SeO2 (Ama2)
functional: DFT-r2SCAN
bulk modulus B: 24 GPa

Al3GaAuCu3O8 (R-3m)
functional: DFT-r2SCAN
bulk modulus B: 185 GPa

Pd6B (R-3)
functional: DFT-r2SCAN
bulk modulus B: 172 GPa

WAs2O7 (P21/c)
functional: DFT-r2SCAN
bulk modulus B: 104 GPa

Sn3Ga5In7Zr5 (Cccm)
functional: DFT-r2SCAN
bulk modulus B: 93 GPa

fergusonite yttrium orthoniobate
functional: DFT-PBEsol
bulk modulus B: 154 GPa

Bi2Pd (Pnnm)
functional: DFT-r2SCAN
bulk modulus B: 77 GPa

Zn4Zr3Li (Im-3m)
functional: DFT-r2SCAN
bulk modulus B: 95 GPa

aluminum(III) oxide (Al2O3) (P-31m)
functional: DFT-r2SCAN
bulk modulus B: 88 GPa
experiment: Al2O3 (R-3c): bulk modulus 252 GPa (300 K, isothermal, isotropic average from single-crystal moduli)

Y6Ni16Ge7 (Fm-3m)
functional: DFT-r2SCAN
bulk modulus B: 141 GPa

PdBa2Si (R3m)
functional: r2SCAN+rVV10
bulk modulus B: 18 GPa

Pd3Zr25Ge12 (P63/mcm)
functional: DFT-r2SCAN
bulk modulus B: 126 GPa

DyKTe2 (R-3m)
functional: r2SCAN+rVV10
bulk modulus B: 33 GPa

HfMgAs2 (R-3m)
functional: DFT-r2SCAN
bulk modulus B: 85 GPa

Ru4Ni2Ca2KSi2P4 (I4/mmm)
functional: DFT-r2SCAN
bulk modulus B: 83 GPa

SrO2·8H2O (P2/c)
functional: DFT-r2SCAN
bulk modulus B: 39 GPa

AlLi3B6C6 (P-31m)
functional: r2SCAN+rVV10
bulk modulus B: 176 GPa

Mn2Ga3 (P4/m)
functional: DFT-r2SCAN
bulk modulus B: 90 GPa

SnGeO3 (R-3)
functional: DFT-r2SCAN
bulk modulus B: 36 GPa

Ti3MnN4 (Pm-3m)
functional: DFT-r2SCAN
bulk modulus B: 266 GPa

Ni5O6 (C2/m)
functional: r2SCAN+U
bulk modulus B: 165 GPa

WLa6N8 (Fm-3m)
functional: DFT-r2SCAN
bulk modulus B: 136 GPa

ScCoLa2O6 (P21/c)
functional: DFT-r2SCAN
bulk modulus B: 180 GPa

Mo4TaSc3O20 (P-1)
functional: r2SCAN+U
bulk modulus B: 33 GPa